Computed values

## MoNbSe4 in P-6m2, no. 187
vdW-DF-cx results
density of states within about 0.4 eV of the Fermi level: 0.398 states/eV per atom

## Sc2AgTiN4 in P-6m2, C substituting for N (5-fold site), 25% C
GGA-PBE results
density of states within about 0.4 eV of the Fermi level: 0.364 states/eV per atom

## Si2GeC in P-4m2, no. 115
GFN1-xTB (tight binding) results
density of states within about 0.4 eV of the Fermi level: 0.112 states/eV per atom
highest zone-centre vibration of the computed cell: 490.6 cm⁻¹

## Mo3CP2 in R32, B substituting for C, 1 in 4
GGA-PBEsol results
density of states within about 0.4 eV of the Fermi level: 0.416 states/eV per atom